First-principles data

compound, space group, method, result, measured
gallium aluminum nitride (Ga2AlN3), #36, r2SCAN, ρ 5.22 g/cm³; energy above the lowest-energy combination of other phases 1 meV/atom; cohesive energy of the solid 4.92 eV/atom, -
zirconium gallium nitride (Zr3GaN), #63, r2SCAN, ρ 6.92 g/cm³; energy above the lowest-energy combination of other phases -61 meV/atom; cohesive energy of the solid 6.13 eV/atom; density of states at the Fermi level 0.52 per eV per atom, -
Gd3Pt intermetallic, #62, r2SCAN, ρ 9.57 g/cm³; energy above the lowest-energy combination of other phases 19 meV/atom; cohesive energy of the solid 5.13 eV/atom; density of states at the Fermi level 0.92 per eV per atom, -
double perovskite ErBa2SbO6, -, HSE06, ρ 7.45 g/cm³; energy above the lowest-energy combination of other phases -102 meV/atom, -
kesterite ZnAg2SiS4, -, r2SCAN, ρ 4.37 g/cm³; energy above the lowest-energy combination of other phases -16 meV/atom; cohesive energy of the solid 3.58 eV/atom, "ZnAg2SiS4 (monoclinic, Pc): density = 4.366 g/cm³ (calculated from X-ray cell)"
ReIr intermetallic, #187, r2SCAN, ρ 21.92 g/cm³; energy above the lowest-energy combination of other phases 107 meV/atom; cohesive energy of the solid 7.54 eV/atom; density of states at the Fermi level 0.64 per eV per atom, -
Dy3CrO6, R-3, r2SCAN, ρ 7.89 g/cm³; energy above the lowest-energy combination of other phases 33 meV/atom, -
KC3O5N4H, #2, r2SCAN+rVV10, ρ 2.13 g/cm³; energy above the lowest-energy combination of other phases 699 meV/atom; cohesive energy of the solid 4.60 eV/atom, -
CaPb3Se4, Cmmm, r2SCAN+rVV10, ρ 7.17 g/cm³; energy above the lowest-energy combination of other phases 15 meV/atom; cohesive energy of the solid 3.86 eV/atom, -
yttrium copper germanide (Y2CuGe4), #38, r2SCAN+rVV10, ρ 6.51 g/cm³; energy above the lowest-energy combination of other phases 20 meV/atom; cohesive energy of the solid 4.80 eV/atom; density of states at the Fermi level 0.28 per eV per atom, -
Cu2CdSiTeS3, Cm, r2SCAN, ρ 4.83 g/cm³; energy above the lowest-energy combination of other phases 58 meV/atom; cohesive energy of the solid 3.58 eV/atom, -
Y2CaSe2S2, #62, r2SCAN+rVV10, ρ 4.19 g/cm³; energy above the lowest-energy combination of other phases 18 meV/atom; cohesive energy of the solid 5.54 eV/atom, -
Ga, Fm-3m, PBEsol, ρ 6.54 g/cm³; energy above the lowest-energy combination of other phases 18 meV/atom; density of states at the Fermi level 0.41 per eV per atom, "Ga (orthorhombic, Cmce): density = 5.904 g/cm³ (302.8 K, solid)"
Zr6P2N, #189, r2SCAN, ρ 6.61 g/cm³; energy above the lowest-energy combination of other phases 343 meV/atom; cohesive energy of the solid 6.02 eV/atom; density of states at the Fermi level 0.73 per eV per atom, -
Zn2GeS4, #82, r2SCAN+rVV10, ρ 3.88 g/cm³; energy above the lowest-energy combination of other phases 10 meV/atom; cohesive energy of the solid 3.54 eV/atom, -
Nd5CuBi3 intermetallic, #193, r2SCAN+rVV10, ρ 9.00 g/cm³; energy above the lowest-energy combination of other phases 20 meV/atom; density of states at the Fermi level 0.87 per eV per atom, -
silver selenide (Ag2Se), #19, r2SCAN, ρ 8.11 g/cm³; energy above the lowest-energy combination of other phases -60 meV/atom; cohesive energy of the solid 2.89 eV/atom; density of states at the Fermi level 0.02 per eV per atom, "density = 8 g/cm³, cohesive energy = 2.91 eV per atom (heats of formation)"
HoFeRu intermetallic, #74, r2SCAN, ρ 10.52 g/cm³; energy above the lowest-energy combination of other phases 10 meV/atom; density of states at the Fermi level 0.79 per eV per atom, -
Zn2GeTe4, #82, r2SCAN+rVV10, ρ 5.70 g/cm³; energy above the lowest-energy combination of other phases 16 meV/atom; cohesive energy of the solid 2.78 eV/atom, -
Sr3Tm2Ge3O12, Ia-3d, r2SCAN, ρ 6.07 g/cm³; energy above the lowest-energy combination of other phases -48 meV/atom, -
InGaBi2, I-42d, r2SCAN+rVV10, ρ 7.25 g/cm³; energy above the lowest-energy combination of other phases 6 meV/atom; cohesive energy of the solid 2.71 eV/atom; density of states at the Fermi level 0.03 per eV per atom, -
MnLaPN, #129, r2SCAN, ρ 6.62 g/cm³; energy above the lowest-energy combination of other phases 20 meV/atom; cohesive energy of the solid 5.07 eV/atom; density of states at the Fermi level 0.12 per eV per atom, -
niobium platinum telluride (Nb2PtTe6), #12, r2SCAN+rVV10, ρ 7.74 g/cm³; energy above the lowest-energy combination of other phases 38 meV/atom; cohesive energy of the solid 4.32 eV/atom; density of states at the Fermi level 0.21 per eV per atom, -
Rb6Si10O23, #38, r2SCAN, ρ 3.14 g/cm³; energy above the lowest-energy combination of other phases 0 meV/atom; cohesive energy of the solid 5.82 eV/atom, -